Computed values

When the reaction O-[C3H9Si]* + Ru(EtCp)(NC4H4) → O-Ru(NC4H4)* + [C3H9Si]EtCp (Ru(EtCp)(NC4H4) = (ethylcyclopentadienyl)(pyrrolyl)ruthenium) at a full inhibitor layer of (dimethylamino)trimethylsilane (bound by SiMe3(NMe2) + H* → SiC3H9* + C2H7N; 0.7 per nm²) on methylated amorphous SiO2 (a model of SiOCH), with 2.8 Si-CH3 and 1.4 OH per nm² (1.45 nm² cell, gas at 10 Pa) is calculated with transition-state theory on r2SCAN+rVV10 (remark: not checked against measurements; a higher saddle may lie on the way; from a constrained structure, not a true saddle; one patch of a glass that a learned potential made; the slab may have a lower form; with estimated vibrations), the log10 of the net rate per site in s⁻¹, ignoring competing reactions (150 °C) is -48.7, the log10 of the net rate per site in s⁻¹, ignoring competing reactions (250 °C) is -39.8 and the log10 of the net rate per site in s⁻¹, ignoring competing reactions (350 °C) is -33.8.
We ran transition-state theory on r2SCAN+rVV10 on the reaction TaCl5 → TaCl4* + Cl* at a full inhibitor layer of aniline (bound by aniline → C6H6N* + ½ H2; 1.9 per nm²), less one molecule per cell, on clean (0001) facet of Ru (10 Pa gas pressure, 1.57 nm² cell) (remark: not checked against measurements; the product can fall back, so it assumes a further step that takes 1 s; with estimated vibrations) and found that its log10 of the net rate per site in s⁻¹, ignoring competing reactions (250 °C) is 4.1, its log10 of the net rate per site in s⁻¹, ignoring competing reactions (400 °C) is 3.8 and its log10 of the net rate per site in s⁻¹, ignoring competing reactions (550 °C) is 3.4.
We ran transition-state theory on HSE06-D3(BJ)//r2SCAN+rVV10 on the reaction N-H* + Hf(NMe2)4 → N-Hf(NMe2)3* + HNMe2 (Hf(NMe2)4 = tetrakis(dimethylamido)hafnium) at a full inhibitor layer of HCOOH (bound by HCOOH + NH2* → CHO2* + NH3; 4.3 per nm²) on NH$_{2}$/NH-terminated amorphous Si$_{3}$N$_{4}$ (4.3 NH$_{2}$/nm², 4.3 NH/nm²) (10 Pa gas pressure, 1.16 nm² cell) (remark: not checked against measurements; an unconfirmed saddle; its edge-sharing tetrahedra may be unusually reactive; one patch of a glass that a learned potential made; the separated products may be too high; the slab has a lower form; with estimated vibrations) and found that its log10 of the net rate per site in s⁻¹, ignoring competing reactions (150 °C) is -0.6, its log10 of the net rate per site in s⁻¹, ignoring competing reactions (250 °C) is -1.3 and its log10 of the net rate per site in s⁻¹, ignoring competing reactions (350 °C) is -1.8.
We ran transition-state theory on optB88-vdW//r2SCAN+rVV10 on the reaction ZrCl4 → ZrCl3* + Cl* at a full inhibitor layer of aniline (bound by aniline → C6H6N* + ½ H2; 2.0 per nm²) on clean (110) facet of W (10 Pa gas pressure, 1.48 nm² cell) (remark: not checked against measurements; no saddle was found; other bonds change too; the product can fall back, so it assumes a further step that takes 1 s; the products lie above the transition state; the reference layer relaxed to a lower form; with estimated vibrations) and found that its log10 of the net rate per site in s⁻¹, ignoring competing reactions (150 °C) is -0.1, its log10 of the net rate per site in s⁻¹, ignoring competing reactions (250 °C) is -0.1 and its log10 of the net rate per site in s⁻¹, ignoring competing reactions (350 °C) is -0.1.
We ran transition-state theory on ωB97M-V//r2SCAN+rVV10 on the reaction Mo(CO)6 → Mo(CO)5* + CO at a full inhibitor layer of methanesulfonic acid (bound by MeSO3H + OH* → CH3SO3* + H2O; 3.6 per nm²), less one molecule per cell, on amorphous Al$_{2}$O$_{3}$ surface with an OH density of 7.2 nm⁻² (10 Pa gas pressure, 1.11 nm² cell) (remark: not checked against measurements; from a constrained structure, not a true saddle; one patch of a glass that a learned potential made; the slab has a lower form; with estimated vibrations) and found that its log10 of the net rate per site in s⁻¹, ignoring competing reactions (150 °C) is -11.6, its log10 of the net rate per site in s⁻¹, ignoring competing reactions (250 °C) is -9.4 and its log10 of the net rate per site in s⁻¹, ignoring competing reactions (350 °C) is -7.8.
We ran transition-state theory on optB88-vdW//r2SCAN+rVV10 on the reaction Ru(EtCp)2 → C14H17Ru* + H* (by C-H scission; Ru(EtCp)2 = bis(ethylcyclopentadienyl)ruthenium) at a full inhibitor layer of butylphosphonic acid (bound by BuPO3H2 → PC4H10O3* + ½ H2; 5.4 per nm²), less one molecule per cell, on bare Cu(111) (1.48 nm² cell, gas at 10 Pa) (remark: not checked against measurements; an unconfirmed saddle; assumes that the H is carried off; the inhibitors move aside, over an unknown barrier; the reference layer relaxed to a lower form; with estimated vibrations) and found that its log10 of the net rate per site in s⁻¹, ignoring competing reactions (150 °C) is -24.6, its log10 of the net rate per site in s⁻¹, ignoring competing reactions (250 °C) is -20.0 and its log10 of the net rate per site in s⁻¹, ignoring competing reactions (350 °C) is -16.9.